| crystal | space group | system | theory | result |
|---|---|---|---|---|
| monoclinic Fe5Rh | C2/m, no. 12 | - | r2SCAN + spin-orbit coupling | Rh orbital moment for magnetization along the b axis 0.056 μB; Rh orbital moment for magnetization along [101] 0.052 μB |
| rutile (TiO2) | - | Ru dopant on a Ti site | r2SCAN with HSE06 band edges | trap level E_t − E_v (+/0) 1.72 eV; trap depth E_c − E_t (+/0) 1.67 eV; trap level E_t − E_v (0/-) 2.18 eV; trap depth E_c − E_t (0/-) 1.20 eV; trap level E_t − E_v (-/2-) 2.49 eV; trap depth E_c − E_t (-/2-) 0.89 eV |
| BiOBr/Bi2Te3 heterobilayer | - | - | r2SCAN+rVV10 | dipole-induced potential step at the interface -0.043 eV |
| tetragonal ordered Ni3In0.5Al0.5 | P4/mmm, no. 123 | - | r2SCAN + spin-orbit coupling | magnetocrystalline anisotropy K 0.034 MJ/m³ |
| tetragonal scheelite BiVO4 | I41/a | interstitial V, in the growth that favours it most | r2SCAN with HSE06 band edges | energy of formation for net charge +1 with the electron chemical potential at the VBM -0.20 eV |
| rhombohedral Ti3V3Sb2 | R32, no. 155 | - | r2SCAN + spin-orbit coupling | magnetocrystalline anisotropy K 0.024 MJ/m³; magnetocrystalline anisotropy (MCA) 0.0066 meV per magnetic atom |
| YGa2 on AlGaAs2(001) | - | - | r2SCAN | interfacial energy 0.29 J/m² |
| tetragonal LaRhIrGa2 | P4/nmm, no. 129 | - | r2SCAN | electric field gradient V_zz at Ir -13.2 ×10²¹ V/m²; asymmetry parameter η of the Ir EFG tensor 0.00; Ir NQCC (absolute value) 260 MHz; highest NQR transition frequency for Ir 130 MHz |
| Be2PN3 | Cmc21 | Mn on Be's site | r2SCAN with HSE06 band edges | trap level E_t − E_v (3+/2+) 0.07 eV; trap depth E_c − E_t (3+/2+) 6.26 eV; trap level E_t − E_v (2+/+) 0.99 eV; trap depth E_c − E_t (2+/+) 5.33 eV |
| monoclinic AgICl | C2/m, no. 12 | - | r2SCAN+rVV10 | visible light transmittance of a 10 nm film 70 % |
| tetragonal CuZn2AlS4 | I-42m, no. 121 | - | r2SCAN | polaron effective mass m_p* (holes) 1.6 m0 |
| α-Al2O3 | R-3c | Hf on Al's site, in the growth that favours it most | r2SCAN with HSE06 band edges | midgap formation energy 1.20 eV |